First-principles data

Compound	Symmetry	Case	Functional	Remark	Electronic DOS in a window of about ±0.4 eV centered on the Fermi energy [states/eV per atom]
orthorhombic TiNbO4	Cmmm, no. 65	-	DFT-PBEsol	doubtful	0.470
cubic cadmium(II) oxide	Fm-3m, no. 225	neutral O monovacancy, periodic cell with 32 atoms	DFT-PBE	-	0.046
orthorhombic PbSrNb2O6	Cmmm, no. 65	P replacing O (2-fold site), substitution level 1/18	DFT-PBE	-	0.296
cubic Sc4Ir7Si6	Im-3m, no. 229	-	LAK	-	0.398